Calculated properties

With ωB97M-V//r2SCAN+rVV10 with a CCSD(T) cluster correction, we obtain for the etch step (*O)3Si(CH3) + HF(g) → (*O)3SiF + CH4(g) (HF replacing CH3) on α-cristobalite SiO2(101) with 4.9 Si-CH3 per nm² (lateral cell area of 1.63 nm²) (remark: not checked against measurements) an adsorption energy before reaction (negative if bound) of -0.39 eV, a net reaction energy including product desorption, relative to the separated reactants of -1.64 eV, a reaction energy from the separated reactants to the adsorbed products, before desorption of -1.72 eV and a product desorption energy of 0.07 eV.